Formula, Case, Theory, Remark, Al–Cl bond length [Å], Shortest adsorbate–surface Al–O distance [Å], Longest Al–O bond length to the surface [Å], Vertical distance above the highest heavy atom of the adsorbate-free surface [Å]
"hydroxylated hexagonal (wurtzite) ZnO(10-10) with terminal OH at 3.0, bridging OH at 3.0 and H2O at 3.0 per nm²", "Al atom (in AlCl2; bonded to 2 Cl, and to 2 O of the surface) of the adsorbed product of the step O-H* + AlCl3 → O-AlCl2* + HCl, surface coverage 0.75 nm⁻²", r2SCAN+rVV10, the product may have lower forms, 2.14, 1.76, 1.79, 0.2